Computed values

Calculations on the recoil ejection of SiF2(NH2)(NH3) from the surface of rearranged form of amorphous Si3N4 with NH2 and NH, then modified (added HF: 6.9 per nm²) (kick along the outward normal to the group fragment of 1 Si, 2 F, 2 N and 5 H as a whole, which has 1 Si-N bond to the surface and whose Si lies 1.24 Å below the highest atom, 1.16 nm² cell at 0 K, one trajectory after a recoil of 7.98 eV, the departing fragment being the kicked atoms with any ligands that hung on them, less any that have broken away) with r2SCAN molecular dynamics (remark: may be off, as the trajectory didn't conserve energy well; a learned potential made the glass) yield a magnetic moment within the departing fragment's atomic spheres (at 13.3 fs) of 0.00 μB, a magnetic moment within the departing fragment's atomic spheres (at 29.8 fs) of 0.00 μB, a magnetic moment within the departing fragment's atomic spheres (at 49.3 fs) of 0.00 μB, a magnetic moment within the departing fragment's atomic spheres (at 79.3 fs) of 0.00 μB, a magnetic moment within the departing fragment's atomic spheres (at 147.06 fs) of 0.00 μB and a magnetic moment within the departing fragment's atomic spheres (at 243.02 fs) of 0.00 μB. With r2SCAN molecular dynamics, we obtain for the recoil ejection of ZrBr3 from the surface of monoclinic ZrO2(-111), initially bare, with O replaced by 2 Br at 6.8 per nm² (kick along the outward normal to the group ZrBr3 as a whole, which has 3 Zr-Br bonds to the surface and whose Zr lies 2.12 Å below the highest atom, 1.33 nm² cell at 0 K, one trajectory after a recoil of 2.348 eV, the departing fragment being the kicked atoms with any ligands that hung on them, less any that have broken away) (remark: may be off, as the trajectory didn't conserve energy well) a magnetic moment within the departing fragment's atomic spheres (at 44.04 fs) of 0.00 μB, a magnetic moment within the departing fragment's atomic spheres (at 95.04 fs) of 0.00 μB, a magnetic moment within the departing fragment's atomic spheres (at 149.04 fs) of 0.00 μB, a magnetic moment within the departing fragment's atomic spheres (at 218.04 fs) of 0.00 μB, a magnetic moment within the departing fragment's atomic spheres (at 305.03 fs) of 0.00 μB and a magnetic moment within the departing fragment's atomic spheres (at 416.03 fs) of 0.00 μB. With r2SCAN molecular dynamics, we obtain for the recoil ejection of AlF2 from the surface of reconstructed OH-terminated amorphous Al2O3 surface with 1.8 HF/nm² added (kick along the outward normal to the group AlF2 as a whole, which has 2 Al-O bonds to the surface and whose Al lies 1.68 Å below the highest atom, 1.11 nm² cell at 0 K, one trajectory after a recoil of 18.77 eV, the departing fragment being the kicked atoms with any ligands that hung on them, less any that have broken away) (remark: may be off, as the trajectory didn't conserve energy well; a learned potential made the glass) a magnetic moment within the departing fragment's atomic spheres (at 7.25 fs) of 0.00 μB, a magnetic moment within the departing fragment's atomic spheres (at 14.61 fs) of 0.00 μB, a magnetic moment within the departing fragment's atomic spheres (at 22.21 fs) of 0.00 μB, a magnetic moment within the departing fragment's atomic spheres (at 30.25 fs) of 0.00 μB, a magnetic moment within the departing fragment's atomic spheres (at 40.46 fs) of 0.00 μB and a magnetic moment within the departing fragment's atomic spheres (at 50.96 fs) of 0.00 μB. With r2SCAN molecular dynamics, we obtain for the recoil ejection of Hf from the surface of initially bare amorphous HfO2, then modified (O replaced by 2 Cl: 0.8 per nm²) (kick along the outward normal to the Hf atom, which has 5 Hf-O and 1 Hf-Cl bonds to the surface and lies 1.50 Å below the highest atom, 1.19 nm² cell at 0 K, one trajectory after a recoil of 18.69 eV, the departing fragment being the kicked atoms with any ligands that hung on them, less any that have broken away) (remark: a learned potential made the glass) a magnetic moment within the departing fragment's atomic spheres (at 13.25 fs) of 0.00 μB, a magnetic moment within the departing fragment's atomic spheres (at 24.26 fs) of 0.00 μB, a magnetic moment within the departing fragment's atomic spheres (at 38.77 fs) of 0.00 μB, a magnetic moment within the departing fragment's atomic spheres (at 52.04 fs) of 0.00 μB, a magnetic moment within the departing fragment's atomic spheres (at 68.91 fs) of 0.00 μB and a magnetic moment within the departing fragment's atomic spheres (at 86.86 fs) of 0.00 μB. Calculations on the recoil ejection of GeH from the surface of Si0.5Ge0.5(100):OH,H with OH at the Si and H at the Ge of each dimer, alternating sides of the row (kick along the outward normal to the group GeH as a whole, which has 1 Ge-Ge and 2 Ge-Si bonds to the surface and whose Ge lies 2.12 Å below the highest atom, 1.22 nm² cell at 0 K, one trajectory after a recoil of 8.166 eV, the departing fragment being the kicked atoms with any ligands that hung on them, less any that have broken away) with r2SCAN molecular dynamics yield a magnetic moment within the departing fragment's atomic spheres (at 11.8 fs) of 0.00 μB, a magnetic moment within the departing fragment's atomic spheres (at 23.8 fs) of 0.00 μB, a magnetic moment within the departing fragment's atomic spheres (at 38.8 fs) of 0.00 μB, a magnetic moment within the departing fragment's atomic spheres (at 57.32 fs) of 0.00 μB, a magnetic moment within the departing fragment's atomic spheres (at 82.86 fs) of 0.58 μB and a magnetic moment within the departing fragment's atomic spheres (at 112.17 fs) of 0.68 μB. With r2SCAN molecular dynamics, we obtain for the recoil ejection of ZnF from the surface of a-InGaZnO4 with each replaced O exchanged for 2 F, 7.7 per nm², starting from the bare surface (kick along the outward normal to the group ZnF as a whole with ligands that it shared with its neighbours, which has 1 Zn-O, 3 Zn-F and 1 F-Ga bonds to the surface and whose Zn lies 1.01 Å below the highest atom, 1.16 nm² cell at 0 K, one trajectory after a recoil of 7.113 eV, the departing fragment being the kicked atoms with any ligands that hung on them, less any that have broken away) (remark: may be off, as the trajectory didn't conserve energy well; a learned potential made the glass) a magnetic moment within the departing fragment's atomic spheres (at 14.32 fs) of 0.00 μB, a magnetic moment within the departing fragment's atomic spheres (at 28.79 fs) of 0.00 μB, a magnetic moment within the departing fragment's atomic spheres (at 44.3 fs) of 0.00 μB, a magnetic moment within the departing fragment's atomic spheres (at 61.71 fs) of 0.00 μB, a magnetic moment within the departing fragment's atomic spheres (at 85.71 fs) of 0.00 μB and a magnetic moment within the departing fragment's atomic spheres (at 112.61 fs) of 0.00 μB. With r2SCAN molecular dynamics, we obtain for the recoil ejection of Si from the surface of α-cristobalite SiO2(101) with 4.9 F per nm², then modified (O replaced by 2 F: 0.6 per nm²) (kick along the outward normal to the Si atom and not to its ligands, which has 2 Si-O and 2 Si-F bonds to the surface or its ligands and lies 1.00 Å below the highest atom, 1.63 nm² cell at 0 K, one trajectory after a recoil of 20.26 eV, the departing fragment being the kicked atoms with any ligands that hung on them, less any that have broken away) a magnetic moment within the departing fragment's atomic spheres (at 11.41 fs) of 0.28 μB, a magnetic moment within the departing fragment's atomic spheres (at 25.78 fs) of 0.30 μB, a magnetic moment within the departing fragment's atomic spheres (at 42.79 fs) of 0.33 μB, a magnetic moment within the departing fragment's atomic spheres (at 61.05 fs) of 0.34 μB and a magnetic moment within the departing fragment's atomic spheres (at 80.34 fs) of 0.00 μB. Calculations on the recoil ejection of AlO from the surface of clean Al(110) + 2.2 O/nm² (kick along the outward normal to the group AlO as a whole with ligands that it shared with its neighbours, which has 6 Al-Al, 1 Al-O and 2 O-Al bonds to the surface and whose Al lies 1.29 Å below the highest atom, 0.90 nm² cell at 0 K, one trajectory after a recoil of 8.59 eV, the departing fragment being the kicked atoms with any ligands that hung on them, less any that have broken away) with r2SCAN molecular dynamics yield a magnetic moment within the departing fragment's atomic spheres (at 108.7 fs) of 0.08 μB, a magnetic moment within the departing fragment's atomic spheres (at 147.5 fs) of 0.11 μB, a magnetic moment within the departing fragment's atomic spheres (at 150.5 fs) of 0.11 μB, a magnetic moment within the departing fragment's atomic spheres (at 153.5 fs) of 0.12 μB and a magnetic moment within the departing fragment's atomic spheres (at 156.5 fs) of 0.12 μB. Calculations on the recoil ejection of F from the surface of initially clean Si(100)-p(2×2) (asymmetric dimers) with 6.8 HF/nm² added (kick along the outward normal to the F atom, which has 1 F-Si bond to the surface and is outermost, 1.18 nm² cell at 0 K, one trajectory after a recoil of 7.334 eV, the departing fragment being the kicked atoms with any ligands that hung on them, less any that have broken away) with r2SCAN molecular dynamics yield a magnetic moment within the departing fragment's atomic spheres (at 6.5 fs) of 0.00 μB, a magnetic moment within the departing fragment's atomic spheres (at 14.32 fs) of 0.00 μB, a magnetic moment within the departing fragment's atomic spheres (at 23.31 fs) of 0.00 μB and a magnetic moment within the departing fragment's atomic spheres (at 39.81 fs) of 0.00 μB.